First-principles data

Ca2Co2Rh3B4 (Fmmm) by r2SCAN → net moment 0.00 μB per atom
Hf3O3N2 (Cmcm) by HSE06 → net moment 0.00 μB per atom
Li2WTcO6 (R3) by r²SCAN+U → net moment 0.00 μB per atom
LiInO2 (P4/nmm) by r2SCAN → net moment 0.00 μB per atom
LiMn3S6 (P-3m1) by r²SCAN+rVV10 → net moment 1.00 μB per atom
La4AuTe3 (Cmmm) by r²SCAN+rVV10 (remark: the magnetic order is undecided) → net moment 0.08 μB per atom
PtSnTe (P2_13) by HSE06 → net moment 0.00 μB per atom
KMgPO4·6H2O (Pmn2_1) by r2SCAN → net moment 0.00 μB per atom
LiMn2F7 (C2/c) by r²SCAN+U (remark: the magnetic order is undecided) → net moment 0.80 μB per atom
Sr2Ru2O7 (Fd-3m) by r2SCAN → net moment 0.02 μB per atom
Al2GeS (I-42d) by r2SCAN → net moment 0.00 μB per atom
Mn2FeAl (Imm2) by r2SCAN → net moment 0.00 μB per atom